{"formula": "amorphous InGaZnO4 quenched at 270 K/ps", "case": "O atom (bonded to 1 In, 1 Ga and 1 Zn; 3.19 Å from the defect) at interstitial H (charge +1; as a hydroxyl; nearest metals Zn at 2.6 Å, In at 2.6 Å, In at 2.7 Å, Ga at 3.4 Å and Ga at 3.4 Å)", "xc": "LAK on r²SCAN geometries", "remark": "such values missed their lab check; a learned potential made the glass", "quadrupole coupling C_Q of ¹⁷O [MHz]": 4.59}